## orthorhombic Ba2AgZn (Amm2)
r2SCAN results
permittivity at 633 nm (ε1): -7.4
permittivity at 633 nm (ε2): 7.3

## hexagonal NaRh6Si4 (P-6m2)
r2SCAN results
permittivity at 633 nm (ε1): 3.5
permittivity at 633 nm (ε2): 19

## Sr3Mg4Ga4 (Immm)
r2SCAN results
permittivity at 633 nm (ε1): -5.3
permittivity at 633 nm (ε2): 11

## tetragonal CaPt4In6 (I-42m)
r2SCAN results
permittivity at 633 nm (ε1): 15
permittivity at 633 nm (ε2): 17

## tetragonal Mg4IrAg3 (P4/mmm)
r2SCAN results
permittivity at 633 nm (ε1): -14
permittivity at 633 nm (ε2): 15

## cubic BaSrSb (F-43m)
r2SCAN+rVV10 results
permittivity at 633 nm (ε1): 6.9
permittivity at 633 nm (ε2): 1.9

## tetragonal CaPt4Ge2 (P4_2/mnm)
r2SCAN results
permittivity at 633 nm (ε1): -2.8
permittivity at 633 nm (ε2): 23

## cubic NiIrZnIn (F-43m)
r2SCAN results
permittivity at 633 nm (ε1): -4.5
permittivity at 633 nm (ε2): 17

## tetragonal Mg3AgAu12 (P4/mmm)
r2SCAN results
permittivity at 633 nm (ε1): -12
permittivity at 633 nm (ε2): 5.1

## Y6Bi2As3Te (C2/m)
r2SCAN+rVV10 results
permittivity at 633 nm (ε1): 9.2
permittivity at 633 nm (ε2): 9.3

## monoclinic Zr2IrPd (P2_1/m)
r2SCAN results
permittivity at 633 nm (ε1): 1.9
permittivity at 633 nm (ε2): 20

## IrAsTe4 (P2/m)
r2SCAN+rVV10 results
permittivity at 633 nm (ε1): 9.7
permittivity at 633 nm (ε2): 30

## HfZrCoIr (F-43m)
r2SCAN results
permittivity at 633 nm (ε1): 6.0
permittivity at 633 nm (ε2): 14

## Pr2Al3Ge4 (Cmce)
r2SCAN results
permittivity at 633 nm (ε1): 1.1
permittivity at 633 nm (ε2): 35

## Y2TiRh4Ge3 (P-4m2)
r2SCAN results
permittivity at 633 nm (ε1): 4.8
permittivity at 633 nm (ε2): 19

## orthorhombic NbRuPt (Cmcm)
r2SCAN results
permittivity at 633 nm (ε1): 0.35
permittivity at 633 nm (ε2): 36